Calculated properties

isolated Mo adatom on Ir(110) by transition-state theory on PBEsol (remark: the same calculation in r2SCAN+rVV10 missed its lab check on barriers) -> rate per path of hopping in the easiest direction (25 °C) 0.0044 s⁻¹, rate per path of hopping in the easiest direction (100 °C) 3.8 s⁻¹, rate per path of hopping in the easiest direction (250 °C) 8200 s⁻¹, rate per path of hopping in the easiest direction (400 °C) 580000 s⁻¹
single Nb atom adsorbed on a two-monolayer pseudomorphic Nb film on W(110) by transition-state theory on RPBE with r2SCAN+rVV10's prefactor (remark: not checked against measurements; functionals disagree on its spin; the added element's arrangement is assumed; only a scale, as the barrier is under 3 kT) -> rate per path of hopping in the easiest direction (400 °C) 8.9e+10 s⁻¹
single Ru adatom on the Mo(110) surface alloy with 25 at.% Zr in the outermost layer by transition-state theory on PBEsol with r2SCAN+rVV10's prefactor (remark: not checked against measurements; the added element's arrangement is assumed) -> rate per path of hopping in the easiest direction (25 °C) 6.5e-14 s⁻¹, rate per path of hopping in the easiest direction (100 °C) 8.9e-09 s⁻¹, rate per path of hopping in the easiest direction (250 °C) 0.0064 s⁻¹, rate per path of hopping in the easiest direction (400 °C) 11 s⁻¹
isolated Mo adatom on Cu(110) by transition-state theory on r2SCAN+rVV10 (remark: this method missed its lab check on barriers; the adatom is metastable, as it's lower once it enters or rearranges the surface; functionals disagree on its spin) -> rate per path of hopping in the easiest direction (25 °C) 4.3e+09 s⁻¹, rate per path of hopping in the easiest direction (100 °C) 1.4e+10 s⁻¹, rate per path of hopping in the easiest direction (250 °C) 5.4e+10 s⁻¹
a single Cu adatom on Ru(0001) under 3% of biaxial tension by transition-state theory on RPBE with r2SCAN+rVV10's prefactor (remark: not checked against measurements) -> rate per path of hopping in the easiest direction (25 °C) 2.4e+10 s⁻¹, rate per path of hopping in the easiest direction (100 °C) 6e+10 s⁻¹
lone Co adatom on an Ta-doped Co(0001) surface (1/4 of top-layer sites substituted) by transition-state theory on r2SCAN+rVV10 with RPBE's prefactor (remark: not checked against measurements; the added element's arrangement is assumed) -> rate per path of hopping in the easiest direction (25 °C) 1.4 s⁻¹, rate per path of hopping in the easiest direction (100 °C) 440 s⁻¹, rate per path of hopping in the easiest direction (250 °C) 310000 s⁻¹, rate per path of hopping in the easiest direction (400 °C) 1.2e+07 s⁻¹